Within DFT-r2SCAN, a L12 TiCo3(111) slab (Pm-3m, no. 221) (t_film = 8.2 Å) (remark: doubtful: it includes the strain energy of another functional's geometry) is found to have a surface formation energy of 2.5 J/m^2. Within DFT (LDA), a Sn dopant on a Ga site (site 1 of 3) in In2Ga3AsN4 (P1, no. 1) (substituted fraction x = 1/9) (remark: doubtful: it includes the strain energy of another functional's geometry) is found to have a substitution energy E_sub of 1.7 eV.